Simulation summary

formula  symmetry  case  method  remark  calculated Eg [eV]
monoclinic Ba3CoO6  C2/m  -  HSE  doubtful  0.31
monoclinic AgCuRb2Se4Zn2  C2/m  uniaxial [100] strain of -0.8%  r²SCAN  -  2.09